Simulation summary

HSE06 on r2SCAN geometries gives interstitial H at the 90° Shockley partial in Si [Fd-3m] (Burgers vector 1/6⟨112⟩, line along ⟨110⟩, glide plane (111), core structure: glide set, with the double-period reconstruction, one defect per 15.4 Å of line) (remark: the same calculation in r2SCAN missed its lab check) a defect–dislocation interaction energy at defect charge q = +1, with attraction counted as positive of 0.40 eV and a defect–dislocation interaction energy at defect charge q = -1, with attraction counted as positive of 0.56 eV.
PBEsol gives O_i at the pure screw dislocation, b = (1/2)⟨111⟩, in tungsten [Im-3m] (Burgers vector 1/2⟨111⟩, line along ⟨111⟩, one defect per 8.2 Å of line) (remark: the same calculation in r2SCAN missed its lab check) an Eb to the dislocation, positive if attractive of 1.84 eV.
HSE06 on r2SCAN geometries predicts that Cu dopant on the Si sublattice at the C core of the 90° Shockley partial on the basal plane in silicon carbide [P63mc] (4H polytype, Burgers vector 1/3⟨1-100⟩, line along ⟨11-20⟩, glide plane (0001), core structure: glide set, with the double-period reconstruction, one defect per 12.3 Å of line) (remark: the same calculation in r2SCAN missed its lab check in Si) has a defect–dislocation interaction energy at defect charge q = -1, with attraction counted as positive of 1.66 eV, a defect–dislocation interaction energy at defect charge q = 0, with attraction counted as positive of 1.70 eV and a defect–dislocation interaction energy at defect charge q = -2, with attraction counted as positive of 1.21 eV.
RPBE on PBEsol geometries predicts that interstitial O at the 60° dislocation with Burgers vector b = 1/2⟨110⟩ in iridium [Fm-3m] (Burgers vector 1/2⟨110⟩, line along ⟨110⟩, glide plane (111), one defect per 8.1 Å of line) (remark: the same calculation in r2SCAN missed its lab check in other metals) has an Eb to the dislocation, positive if attractive of 1.82 eV.
r2SCAN on PBEsol geometries gives phosphorus solute on a ruthenium site at an edge ⟨a⟩ dislocation on the basal plane of ruthenium [P63/mmc] (Burgers vector 1/3⟨11-20⟩, line along ⟨1-100⟩, glide plane (0001), one defect per 9.3 Å of line) (remark: this method missed its lab check in other metals) an Eb to the dislocation, positive if attractive of 2.28 eV.
HSE06 on r2SCAN geometries gives N-site H at a c-type TSD in gallium nitride [P63mc] (Burgers vector [0001], line along [0001], lowest core structure found, one defect per 10.4 Å of line) (remark: the same calculation in r2SCAN missed its lab check in Si) a defect–dislocation binding energy at EF = EV + 1.36 eV, positive for attraction of 4.32 eV and a defect–dislocation binding energy at EF = EV + 3.07 eV, positive for attraction of 5.73 eV.
RPBE on PBEsol geometries predicts that C_i at the pure screw dislocation, b = (1/2)⟨111⟩, in molybdenum [Im-3m] (Burgers vector 1/2⟨111⟩, line along ⟨111⟩, one defect per 8.1 Å of line) (remark: the same calculation in r2SCAN missed its lab check in other metals) has an Eb to the dislocation, positive if attractive of 1.26 eV.
dielectric-dependent r2SCAN hybrid on r2SCAN geometries gives Ge-site Ga at a perfect (undissociated) screw dislocation in germanium [Fd-3m] (Burgers vector 1/2⟨110⟩, line along ⟨110⟩, core structure: glide set, reconstructed with a double period, one defect per 16.1 Å of line) (remark: the same calculation in r2SCAN missed its lab check in Si; an electronic state is unsure) a defect–dislocation interaction energy at defect charge q = -1, with attraction counted as positive of 0.15 eV.
dielectric-dependent r2SCAN hybrid on r2SCAN geometries gives As_Ga at the Ga core of the 30° Shockley partial dislocation in gallium arsenide [F-43m] (Burgers vector 1/6⟨112⟩, line along ⟨110⟩, glide plane (111), core structure: glide set, with its core atoms paired along the line, one defect per 16.0 Å of line) (remark: the same calculation in r2SCAN missed its lab check in Si; includes the potential of a charged line, which depends on the cell) a defect–dislocation binding energy at midgap EF, q = +2 at the core and q = +1 in the bulk, positive for attraction of 1.44 eV.
r2SCAN on PBEsol geometries gives substitutional Al on the Cu site at the 1/2⟨110⟩ edge dislocation in copper [Fm-3m] (Burgers vector 1/2⟨110⟩, line along ⟨112⟩, glide plane (111), one defect per 8.7 Å of line) (remark: this method missed its lab check) an Eb to the dislocation, positive if attractive of 0.12 eV.
r2SCAN on RPBE geometries gives the Co vacancy at the prismatic ⟨a⟩ edge dislocation in cobalt [P63/mmc] (Burgers vector 1/3⟨11-20⟩, line along [0001], glide plane (1-100), one defect per 8.2 Å of line) (remark: this method missed its lab check in other metals; this method wrongly puts fcc cobalt below hcp) an Eb to the dislocation, positive if attractive of 1.10 eV.